First-principles data

We ran harmonic transition-state theory on rev-vdW-DF2 on O2 dissociation (O2* → 2 O*) on Ru(0001) with 1.9 preadsorbed acac ligands per nm² (1.59 nm² cell, acac: acetylacetonate) (remark: this method missed its lab check on clean surfaces' barriers; no saddle, as the path falls straight to the products) and found that its log10 of the reverse reaction rate per site in s⁻¹ at unit coverages and 300 °C is -16.0. When the third transition state in the aqueous cleavage of the Si-O bond of SiF3-OB(OH)3⁻ (a cluster model of borosilicate glass) by acid hydrolysis with H3O⁺ (3 further explicit waters, etchant at 1 mol/L, associative path; at this point: H transfer) is calculated with ωB97M-V/SMD//B3LYP-D4, the Wiberg bond order between the central Si and the leaving O is 0.62, the IAO-derived charge of the silicon center is 2.01 e and the charge of the departing O atom in the intrinsic atomic orbital basis is -0.82 e. When SiF* on Si-terminated C54-TiSi2(111) precovered with 17.6 Si*/nm² (surface cell area 1.36 nm²) is calculated with rev-vdW-DF2 (remark: this method missed its lab check on clean surfaces; the surface itself rearranges; the layer rearranges into a lower form than its reference; an adsorbed state may be short-lived; the layer has a lower arrangement that the search missed; the search may have missed a lower arrangement of the layer), the change in adsorption energy relative to the clean surface (positive = weaker binding) is -0.45 eV. When an O atom (bonded to 2 Si at 1.63 Å with an angle of 128°; 3.4 Å from the defect's centre; 4.7 Å into the amorphous SiO2 from the interface) at a Si dangling bond (backed by three O) (charge 0; spin moment 1 μB; 3.1 Å into the amorphous SiO2 from the interface) in a stack of SiO2/Si(001) is calculated with PBEsol ΔSCF on HSE06 geometries (remark: atoms' shifts narrowly missed their lab check; one small model of the interface; the mean of any spin-split line), the O 1s chemical shift relative to the same atom in the absence of the defect is 0.00 eV. We ran HSE06-D3(BJ)//r²SCAN+rVV10 on the reaction [C6H13S]* + Hf(NMe2)4 → NMe2* + [C6H13S]Hf(NMe2)3 (Hf(NMe2)4 = tetrakis(dimethylamido)hafnium) at a full inhibitor layer of hexanethiol (bound by HexSH + OH* → C6H13S* + H2O; 4.2 per nm²) on amorphous HfO2 with 6.7 OH/nm² (1.19 nm² supercell) (remark: not checked against measurements; in the adsorbed product the ligand only bridges to the surface; one patch of a glass that a learned potential made) and found that its energy of the adsorbed products relative to the separated reactants is 1.29 eV. We ran harmonic transition-state theory on optB88-vdW//rev-vdW-DF2 on the reaction Al(CH3)2* + MoF6* → Al(CH3)2F* + MoF5* on Mo(110) (remark: the same calculation in rev-vdW-DF2 missed its lab check on barriers; a pose with a barely broken bond is lower; only an estimate, as no saddle converged) and found that its log10 of the reverse reaction rate per site in s⁻¹ at unit coverages and 300 °C is -5.0. We ran HSE06 on r²SCAN geometries on a Zn atom (neighbours O at 1.90, 1.97 and 2.02 Å; H at 1.72 Å; nearest metal Zn at 2.75 Å; 1.72 Å from the defect) at an O vacancy holding one H (charge -1; as H on metal; the missing O was bonded to 1 In and 2 Zn; nearest metals Zn at 1.8 Å, Zn at 2.0 Å, In at 2.2 Å, In at 3.2 Å and Zn at 3.3 Å) in amorphous oxide of In and Zn in the atomic ratio 1:2 (remark: such values missed their lab check; a learned potential made the glass; it may ionize in a larger cell; metals trap two of the electrons, and in HSE06 such forms are almost never as stable as charge +1) and found that its ⁶⁷Zn NMR quadrupolar coupling parameter C_Q is 11.4 MHz and its quadrupolar asymmetry parameter η_Q is 0.39. We ran a collision-limit estimate on ωB97M(2)//PBE0-D3(BJ) on the gas-phase reaction Zn(iPr)2 → Zn(iPr) + iPr (remark: not checked against measurements) and found that its log10 of the upper-bound first-order rate constant (s⁻¹) in the high-pressure limit at 200 °C is -8.7, its log10 of the upper-bound first-order rate constant (s⁻¹) in the high-pressure limit at 300 °C is -3.7 and its log10 of the upper-bound first-order rate constant (s⁻¹) in the high-pressure limit at 400 °C is -0.2. When an O atom (bonded to 2 In and 2 Zn; 3.19 Å from the defect) at an O vacancy (charge 0; the missing O was bonded to 2 In, 1 Ga and 1 Zn; nearest metals Ga at 1.5 Å, Zn at 1.8 Å, In at 2.0 Å, In at 2.5 Å and Zn at 3.3 Å) in InGaZnO4 (amorphous, quench rate = 3 K/ps) is calculated with LAK on r²SCAN geometries (remark: such values missed their lab check; a learned potential made the glass), the ¹⁷O QCC (C_Q) is -1.71 MHz. When HCl on AlN(0001), top Al atoms three-quarters NH2-terminated and one-quarter NH3-terminated (1.00 intact molecules per nm²) is calculated with r²SCAN+rVV10 (remark: not checked against measurements; the slab has an unscreened polarization field; at best metastable, as a reacted form is lower in r2SCAN+rVV10), the E_ads (negative for stable adsorption) is -0.16 eV. When the reaction MoO2Cl2 → MoO2Cl* + Cl* at a full inhibitor layer of ethanol (bound by EtOH → C2H5O* + ½ H2; 4.7 per nm²) on clean copper (111) surface (1.48 nm² supercell) is calculated with rev-vdW-DF2//r²SCAN+rVV10 (remark: not checked against measurements), the TS energy relative to separated reactants is -1.42 eV, the barrier height measured from the adsorbed state is -0.05 eV, the inhibitor-induced shift in transition-state energy (inhibited minus uninhibited surface, each at its best site) is -0.67 eV and the energy of the adsorbed products relative to the separated reactants is -1.59 eV. When polar orthorhombic (Pca21) Hf0.5Zr0.5O2 with Ca on 9.38% of the cation sites and compensating vacancies on 4.69% of the O sites (stress-free, one quasi-random Zr15Hf14Ca3O61 cell, single domain, axis 1 the long one and 3 along the polarization as counted from fluorite) is calculated with GGA-PBEsol (remark: not checked against measurements; a more distorted form of the stress-free polar phase is lower), the piezoelectric coefficient e33 is -0.68 C m⁻², the piezoelectric coefficient e31 is 0.83 C m⁻², the piezoelectric coefficient e32 is -1.52 C m⁻², the piezoelectric coefficient e15 is 0.18 C m⁻² and the piezoelectric coefficient e24 is 0.69 C m⁻². When wurtzite GaN with Sc on 50% of the cation sites ((0001) film at +2% biaxial strain, one quasi-random Ga24Sc24N48 cell, uniform polarization reversal through the layered hexagonal structure) is calculated with HSE06 on r²SCAN+rVV10 geometries, the computed VBM–CBM gap (at the transition state) is 2.50 eV. We ran detailed balance with unit sticking on optB88-vdW//rev-vdW-DF2 on N2 adsorbed on Si-terminated CoSi2(111) (remark: the same calculation in rev-vdW-DF2 missed its lab check on binding energies) and found that its common logarithm of the desorption rate coefficient k_des in s⁻¹ at 200 °C is 12.0, its common logarithm of the desorption rate coefficient k_des in s⁻¹ at 300 °C is 12.0 and its common logarithm of the desorption rate coefficient k_des in s⁻¹ at 400 °C is 12.1. When a free pair of neutral nickel and tellurium atoms (screened-to-unscreened ratio of the internuclear potential, for the lowest state found) is calculated with scalar-relativistic r²SCAN (remark: not checked against measurements), the screening function at r = 0.7 Å is 0.0224, the screening function at r = 0.8 Å is 0.0157, the screening function at r = 0.9 Å is 0.0110, the screening function at r = 1 Å is 0.00746, the screening function at r = 1.1 Å is 0.00504 and the screening function at r = 1.2 Å is 0.00343. When a self-supporting film (orientation (110), thickness 0.7 nm) of elemental tantalum (space group Im-3m) (3-atomic-layer-thick film) is calculated with RPBE on rescaled r²SCAN geometries (remark: not checked against measurements), the E − E_bulk per atom at 0 K is 0.736 eV atom⁻¹ and the excess energy normalized by the nominal surface area at 0 K is 2.24 J/m2. We ran rev-vdW-DF2//r²SCAN+rVV10 on the etch step *AlCl + *Cl → AlCl2(g) (the Al is an adatom, and takes Cl from the terrace) on Al(111) with 5.4 Cl per nm² on its terrace (1.10 nm² cell) (remark: not checked against measurements; the open-shell product is less sure) and found that its desorption energy (E_des) of the gas-phase product is 2.16 eV. When a vacancy of Ni in Ni (space group Fm-3m) is calculated with RPBE (remark: this method missed its lab check), the formation energy relative to the unstrained crystal at -1.5% hydrostatic volume strain is -68 meV, the formation energy relative to the unstrained crystal at +1.5% hydrostatic volume strain is 60 meV, the formation energy shift under -2% in-plane biaxial strain on (111) is -154 meV, the formation energy shift under +2% in-plane biaxial strain on (111) is 95 meV, the change in defect formation energy at -1% strain under uniaxial stress along [100] is -15 meV and the change in defect formation energy at +1% strain under uniaxial stress along [100] is 10 meV. When wurtzite AlN:Y with 25% cation substitution and Y columns running along the c axis (Al36Y12N48 supercell, zero stress) is calculated with GGA-PBEsol (remark: the same calculation in r2SCAN+rVV10 missed its lab check), the kt² is 11.4 %. When a (110) superlattice of rock-salt MgO and BeO (4 and 2 cation planes in turn, stress-free, space group P21, pseudocubic axes a ≤ b, single domain at 0 K and fixed strain) is calculated with r²SCAN+rVV10 with PBEsol's Born charges and ε∞ (remark: not checked against measurements; r2SCAN+rVV10 misses the rise in permittivity seen in real (Be,Mg)O films), the min. principal dielectric constant (static) is 7.20, the middle eigenvalue of ε_static is 10.2 and the maximum static dielectric eigenvalue ε_max is 11.1. We ran RPBE//rev-vdW-DF2 on the reaction SiH2F2* → SiHF2* + H* on Ni/Si-terminated NiSi(111) (remark: not checked against measurements) and found that its ΔE_rxn (species adsorbed separately) is -1.10 eV. When the reaction Cu* + 2 Hhfac(g) → Cu vacancy holding 2 H + Cu(hfac)2(g) at a top Cu atom (originally bonded to 3 O) on CuO (111) surface, no adsorbates (1.39 nm² surface cell) is calculated with rev-vdW-DF2//r²SCAN+rVV10 (remark: r2SCAN+rVV10 missed its lab check on which materials etch; another spin state is close in energy; its electronic state is in doubt; r2SCAN+rVV10 distorts this crystal's cell), the energy of the overall reaction per atom removed is -0.57 eV. When m-phase ZrO2 (space group P21/c) with 12.5% Si on the cation sublattice in a clustered, adjacent-site configuration (Zr28Si4O64 supercell, zero stress) is calculated with r²SCAN+rVV10 (remark: the monoclinic phase is strongly distorted), the effective coordination of Si atoms is 5.0, the mean bond distance of Si to its bonded neighbours is 1.734 Å, the effective coordination of Zr atoms is 6.4, the mean bond distance of Zr to its bonded neighbours is 2.130 Å, the effective coordination of O atoms is 2.9 and the mean bond distance of O to its bonded neighbours is 2.045 Å. When a free-standing brookite TiO2 nanosheet with (001) faces and 6 cation layers (pristine surface, indexed using lattice parameters 9.2, 5.4 and 5.1 Å) is calculated with r²SCAN+rVV10 (remark: not checked against measurements), the eff. coordination no., cation layer 1 from the surface, avg. of both faces is 4.2, the eff. coordination no., cation layer 2 from the surface, avg. of both faces is 5.1 and the eff. coordination no., cation layer 3 from the surface, avg. of both faces is 5.7.